SnBa5S6 (space group C2/m), +3% (100) biaxial strain, out-of-plane dimension fixed by r2SCAN => calculated Eg 2.41 eV
1T-TiS2 (space group P-3m1), +2% uniaxial strain along [0001], other dimensions held by LDA => calculated Eg 0.00 eV; vs experiment: unstrained TiS2 (CdI2 type, P-3m1): band gap = 0.3 eV (single crystal)
Hg4STe3 (space group P3m1) by r2SCAN => calculated Eg 0.00 eV
C10H24Cu2N4O8 (space group P-1), pressurized to 2 GPa by LDA+U (remark: not the ground state) => calculated Eg 1.23 eV